| Formula | Symmetry | System | Method | Remark | E$_f$ [eV/atom] | measured |
|---|---|---|---|---|---|---|
| ZrSi3O8 | R3m | - | vdW-DF-C09 | doubtful: it includes the strain energy of another functional's geometry | -2.74 | - |
| Sr4AsNbO8 | C2/m | - | SevenNet-l3i5 (machine-learned potential) | - | -2.47 | - |
| Hf$_2$SnSiO$_8$ | Cmm2 | - | MACE-MPA-0 (machine-learned potential) | - | -2.91 | - |
| ruthenium silicide Ru$_3$Si$_2$ | P-6m2 | - | LDA | - | -0.12 | - |
| Pt$_2$SSe$_3$ | P3m1 | - | PET-OMAD-S (machine-learned potential) | doubtful: it includes the strain energy of another functional's geometry | -0.41 | - |
| SnGe$_5$N$_8$ | R-3m | - | GGA-PBE | - | 0.15 | - |
| MgHg3O4 | Pm | - | GGA-PBEsol | - | -0.83 | - |
| MoReS2Se2 | P3m1 | - | PET-OMat-S (machine-learned potential) | doubtful: it includes the strain energy of another functional's geometry | -0.47 | - |
| intermetallic FeCoNi$_2$ | Pmm2 | - | MACE-MPA-0 (machine-learned potential) | - | -0.06 | - |
| Ga$_2$Al$_2$N$_3$P | Pmm2 | - | GGA-PBE | doubtful: it includes the strain energy of another functional's geometry | -0.64 | - |
| In2AlAs3 | P3m1 | - | PBE+D3(BJ) | - | -0.24 | - |
| zirconium tantalum carbide ZrTaC$_2$ | P4/mmm | - | r²SCAN | - | -0.91 | - |
| TaNbP2 | Pc | - | GGA-PBE | doubtful: it includes the strain energy of another functional's geometry | -1.00 | - |
| W2MoGeSi5 | Cm | - | LAK | - | -0.19 | - |
| Lu2Sc2InGa2N7 | Imm2 | - | r²SCAN | - | -1.19 | - |
| Y3Ag4 | R-3 | - | GGA-PBEsol | - | -0.32 | - |
| Cu3Bi | Fm-3m | - | GGA-PBEsol | - | 0.31 | - |
| indium gallium antimonide InGa$_3$Sb$_4$ | Amm2 | - | r²SCAN+rVV10 | doubtful: it includes the strain energy of another functional's geometry | -0.18 | - |
| intermetallic Ag$_3$Cu$_3$Al$_2$ | Pm | - | PET-OMAD-S (machine-learned potential) | - | -0.10 | - |
| Al3P2As | P3m1 | - | GGA-PBEsol | - | -0.52 | - |
| Ca$_2$Zn$_3$Se$_2$Te$_3$ | R3m | - | GGA-PBE | - | -0.90 | - |
| intermetallic Fe$_2$PtNi | Pmmm | - | GGA-PBEsol | - | -0.12 | - |
| SnSi$_5$C$_6$ | P3m1 | - | PBE+D3 | doubtful: it includes the strain energy of another functional's geometry | -0.01 | - |
| lithium osmium palladium oxide Li$_3$Os$_3$PdO$_8$ | R-3m | - | r²SCAN | - | -1.04 | - |
| LiZn$_4$PBi$_2$ | P4/mmm | - | MACE-MPA-0 (machine-learned potential) | - | 0.01 | - |
| InSbSTe$_2$ | - | 2D slab | LDA | - | -0.21 | - |
| SnReSe$_2$Te$_2$ | Pm | - | rev-vdW-DF2 | - | -0.07 | - |
| copper aluminum dioxide (CuAlO$_2$) | P4mm | - | GGA-PBEsol | - | -1.33 | - |
| hafnium ruthenium chromium nitride HfRuCrN$_3$ | I4mm | - | GGA-PBEsol | - | -0.68 | - |
| Cd$_3$SSe$_2$ | P3m1 | - | SevenNet-0 (machine-learned potential) | - | -0.63 | - |
| lanthanum hexaboride (LaB$_6$) | Pm-3m | - | LDA | - | -0.54 | formation enthalpy = -400.4 kJ/mol (298 K, solution calorimetry in Pt) |
| PbMg$_5$S$_2$Se$_4$ | Cm | - | GGA-PBEsol | - | -1.09 | - |